Computed values

Calculations on Mg on C's site in 4H-SiC (P63mc) (4H polytype, quasi-cubic (k) C site, charge +2, 2 unpaired electrons, Mg relaxed off the site, no free-carrier scattering, 1e20 defects/cm³, averaged over directions) with HSE06 (partly with r2SCAN force constants) + T-matrix and Boltzmann transport (remark: the same calculation in r2SCAN missed its lab check on dopants that give free carriers; the defect's scattering is probably a little low; leaves out scattering by the defect's spin or reorientation; may not be converged in the phonon mesh; from a small supercell, whose images affect the defect strongly) yield a kL (T = 200 K) of 262 W/m-K, a kL (T = 400 K) of 124 W/m-K and a kL (T = 600 K) of 88.2 W/m-K.
Calculations on an In-on-Mg substitution in magnesium oxide MgO (Fm-3m) (charge +1, no free-carrier scattering, 1e20 defects/cm³) with PBEsol (partly with r2SCAN force constants) + T-matrix and Boltzmann transport (remark: the same calculation in r2SCAN missed its lab check on dopants that give free carriers; the defect's scattering is probably a little low) yield a kL (T = 200 K) of 57.1 W/m-K, a kL (T = 400 K) of 31.2 W/m-K and a kL (T = 600 K) of 20.6 W/m-K.
Calculations on F at an interstitial site in B4 ZnO (charge -1, no free-carrier scattering, 1e20 defects/cm³, averaged over directions) with HSE06 (partly with r2SCAN force constants) + T-matrix and Boltzmann transport (remark: the same calculation in r2SCAN missed its lab check on dopants that give free carriers; the defect's scattering is probably a little low) yield a kL (T = 200 K) of 65.5 W/m-K, a kL (T = 400 K) of 30.8 W/m-K and a kL (T = 600 K) of 19.5 W/m-K.
With PBEsol (partly with r2SCAN force constants) + T-matrix and Boltzmann transport, we obtain for a Ge-on-Ga substitution in ZB GaAs (charge +1, no free-carrier scattering, 1e20 defects/cm³) (remark: the same calculation in r2SCAN missed its lab check on dopants that give free carriers; the defect's scattering is probably a little low) a kL (T = 200 K) of 54.8 W/m-K, a kL (T = 400 K) of 24.6 W/m-K and a kL (T = 600 K) of 15.3 W/m-K.
With HSE06 (partly with r2SCAN force constants) + T-matrix and Boltzmann transport, we obtain for Li at an interstitial site in alpha-Al2O3 (R-3c) (charge +1, no free-carrier scattering, 1e20 defects/cm³, averaged over directions) (remark: the same calculation in r2SCAN missed its lab check on dopants that give free carriers; the defect's scattering is probably a little low) a kL (T = 200 K) of 64.2 W/m-K, a kL (T = 400 K) of 24.2 W/m-K and a kL (T = 600 K) of 15.6 W/m-K.
Calculations on V_O in monoclinic Ga2O3 (fourfold O site, neutral, 1e20 defects/cm³, averaged over directions) with PBEsol (partly with r2SCAN force constants) + T-matrix and Boltzmann transport (remark: the same calculation in r2SCAN missed its lab check; a lower structure may have been missed; this charge state may not be the stable one) yield a kL (T = 200 K) of 21.0 W/m-K, a kL (T = 400 K) of 10.5 W/m-K and a kL (T = 600 K) of 7.11 W/m-K.
Calculations on a Be-on-In substitution in zinc indium gallium oxide ZnInGaO4 (R3m) (ordered model, charge -1, Be relaxed off the site, no free-carrier scattering, 1e20 defects/cm³, averaged over directions) with HSE06 (partly with r2SCAN force constants) + T-matrix and Boltzmann transport (remark: the same calculation in r2SCAN missed its lab check on dopants that give free carriers; the defect's scattering is probably a little low; the real, disordered material conducts heat much less well) yield a kL (T = 200 K) of 33.5 W/m-K, a kL (T = 400 K) of 15.3 W/m-K and a kL (T = 600 K) of 10.0 W/m-K.
Calculations on interstitial Fe in C (Fd-3m) (neutral, 2 unpaired electrons, 1e20 defects/cm³) with r2SCAN + T-matrix and Boltzmann transport (remark: this method missed its lab check; leaves out scattering by the defect's spin or reorientation) yield a kL (T = 200 K) of 734 W/m-K, a kL (T = 400 K) of 338 W/m-K and a kL (T = 600 K) of 299 W/m-K.
Calculations on a Ge-on-B substitution in zinc-blende BP (charge +1, no free-carrier scattering, 1e20 defects/cm³) with HSE06 (partly with r2SCAN force constants) + T-matrix and Boltzmann transport (remark: the same calculation in r2SCAN missed its lab check on dopants that give free carriers; from a small supercell, whose images affect the defect strongly) yield a kL (T = 200 K) of 290 W/m-K, a kL (T = 400 K) of 141 W/m-K and a kL (T = 600 K) of 99.5 W/m-K.
Calculations on a C-on-Hf substitution in monoclinic HfO2 (P21/c) (charge -4, C relaxed off the site, like an interstitial beside a vacancy, no free-carrier scattering, 1e20 defects/cm³, averaged over directions) with HSE06 (partly with r2SCAN force constants) + T-matrix and Boltzmann transport (remark: the same calculation in r2SCAN missed its lab check on dopants that give free carriers; the defect's scattering is probably a little low; the host's anharmonic force constants fit less well than usual) yield a kL (T = 200 K) of 11.4 W/m-K, a kL (T = 400 K) of 6.93 W/m-K and a kL (T = 600 K) of 5.16 W/m-K.
Calculations on Ta on Si's site in β-Si3N4 (P63/m) (charge +1, no free-carrier scattering, 1e20 defects/cm³, averaged over directions) with HSE06 (partly with r2SCAN force constants) + T-matrix and Boltzmann transport (remark: the same calculation in r2SCAN missed its lab check on dopants that give free carriers; the defect's scattering is probably a little low; this method makes the pure crystal's conductivity far too high) yield a kL (T = 200 K) of 73.5 W/m-K, a kL (T = 400 K) of 50.4 W/m-K and a kL (T = 600 K) of 38.4 W/m-K.
Calculations on a Sn-on-Al substitution in w-AlN (charge -1, no free-carrier scattering, 1e20 defects/cm³, averaged over directions) with HSE06 (partly with r2SCAN force constants) + T-matrix and Boltzmann transport (remark: the same calculation in r2SCAN missed its lab check on dopants that give free carriers; the defect's scattering is probably a little low) yield a kL (T = 200 K) of 119 W/m-K, a kL (T = 400 K) of 80.7 W/m-K and a kL (T = 600 K) of 62.1 W/m-K.
Calculations on Te at a substitutional site in diamond cubic Si (charge +1, 1 unpaired electron, no free-carrier scattering, 1e20 defects/cm³) with HSE06 (partly with r2SCAN force constants) + T-matrix and Boltzmann transport (remark: the same calculation in r2SCAN missed its lab check on dopants that give free carriers; leaves out scattering by the defect's spin or reorientation; from a small supercell, whose images affect the defect strongly) yield a kL (T = 200 K) of 87.7 W/m-K, a kL (T = 400 K) of 52.4 W/m-K and a kL (T = 600 K) of 38.5 W/m-K.
Calculations on a N-on-As substitution in zinc-blende BAs (charge -1, 1 unpaired electron, N relaxed off the site, no free-carrier scattering, 1e20 defects/cm³) with r2SCAN + T-matrix and Boltzmann transport (remark: this method missed its lab check on dopants that give free carriers; leaves out scattering by the defect's spin or reorientation) yield a kL (T = 200 K) of 193 W/m-K, a kL (T = 400 K) of 119 W/m-K and a kL (T = 600 K) of 95.4 W/m-K.
With r2SCAN + T-matrix and Boltzmann transport, we obtain for a Fe-on-In substitution in zinc-blende InAs (neutral, 5 unpaired electrons, 1e20 defects/cm³) (remark: this method missed its lab check; leaves out scattering by the defect's spin or reorientation; the host's gap nearly or wholly closes in this functional) a kL (T = 200 K) of 28.0 W/m-K, a kL (T = 400 K) of 13.9 W/m-K and a kL (T = 600 K) of 8.82 W/m-K.
With r2SCAN + T-matrix and Boltzmann transport, we obtain for B at an interstitial site in diamond-cubic Ge (Fd-3m) (charge +1, no free-carrier scattering, 1e20 defects/cm³) (remark: this method missed its lab check on dopants that give free carriers) a kL (T = 200 K) of 61.9 W/m-K, a kL (T = 400 K) of 31.7 W/m-K and a kL (T = 600 K) of 21.7 W/m-K.
Calculations on B at an interstitial site in zinc-blende AlAs (charge +1, no free-carrier scattering, 1e20 defects/cm³) with PBEsol (partly with r2SCAN force constants) + T-matrix and Boltzmann transport (remark: the same calculation in r2SCAN missed its lab check on dopants that give free carriers; the defect's scattering is probably a little low; from a small supercell, whose images affect the defect strongly; rough, as a distortion around the defect is nearly unstable; rough, as it relaxed to another structure than r2SCAN's; that move may be an artifact of one k-point) yield a kL (T = 200 K) of 35.2 W/m-K, a kL (T = 400 K) of 21.7 W/m-K and a kL (T = 600 K) of 15.7 W/m-K.
Calculations on interstitial O in BN (F-43m) (neutral, 1e20 defects/cm³) with HSE06 (partly with r2SCAN force constants) + T-matrix and Boltzmann transport (remark: the same calculation in r2SCAN missed its lab check; from a small supercell, whose images affect the defect strongly) yield a kL (T = 200 K) of 837 W/m-K, a kL (T = 400 K) of 373 W/m-K and a kL (T = 600 K) of 303 W/m-K.
With HSE06 (partly with r2SCAN force constants) + T-matrix and Boltzmann transport, we obtain for a N-on-P substitution in zinc-blende InP (neutral, 1e20 defects/cm³) (remark: the same calculation in r2SCAN missed its lab check) a kL (T = 200 K) of 68.7 W/m-K, a kL (T = 400 K) of 34.6 W/m-K and a kL (T = 600 K) of 22.2 W/m-K.
With HSE06 (partly with r2SCAN force constants) + T-matrix and Boltzmann transport, we obtain for O on Sb's site in AlSb (F-43m) (charge -1, O relaxed off the site, no free-carrier scattering, 1e20 defects/cm³) (remark: the same calculation in r2SCAN missed its lab check on dopants that give free carriers; the defect's scattering is probably a little low) a kL (T = 200 K) of 14.9 W/m-K, a kL (T = 400 K) of 10.4 W/m-K and a kL (T = 600 K) of 8.34 W/m-K.
With HSE06 (partly with r2SCAN force constants) + T-matrix and Boltzmann transport, we obtain for an Au-on-Ge substitution in zinc-blende GeSi (F-43m) (ordered model, charge -1, no free-carrier scattering, 1e20 defects/cm³) (remark: the same calculation in r2SCAN missed its lab check on dopants that give free carriers; rough, as its electronic state depends on the k-points; the real, disordered material conducts heat much less well; the force constants are rough) a kL (T = 200 K) of 37.2 W/m-K, a kL (T = 400 K) of 24.2 W/m-K and a kL (T = 600 K) of 19.2 W/m-K.
With r2SCAN + T-matrix and Boltzmann transport, we obtain for a Ni-on-In substitution in bixbyite In2O3 (S6-symmetric In site, charge +1, no free-carrier scattering, 1e20 defects/cm³) (remark: this method missed its lab check on dopants that give free carriers; the defect's scattering is probably a little low; the change in the bonds probably reaches beyond the atoms calculated) a kL (T = 200 K) of 20.6 W/m-K, a kL (T = 400 K) of 9.16 W/m-K and a kL (T = 600 K) of 6.14 W/m-K.
Calculations on a Ta-on-Ga substitution in zinc-blende GaP (F-43m) (neutral, 2 unpaired electrons, 1e20 defects/cm³) with r2SCAN + T-matrix and Boltzmann transport (remark: this method missed its lab check; leaves out scattering by the defect's spin or reorientation) yield a kL (T = 200 K) of 51.6 W/m-K, a kL (T = 400 K) of 28.9 W/m-K and a kL (T = 600 K) of 20.8 W/m-K.